DFT results

S2 Sn1 Zn1 [Cm] was studied in r2SCAN+rVV10 (remark: doubtful: it includes the strain energy of another functional's geometry), where its formation energy equals -0.61 eV per atom.
Within revPBE, Nb3ZrN4 [Pm-3m] (remark: doubtful: it includes the strain energy of another functional's geometry) is found to have a formation energy of -1.03 eV per atom.